Computed values

At the DFT-r2SCAN level, the V1 W1 Zr1 (013) surface (space group Imma) shows an electron work function of 3.80 eV.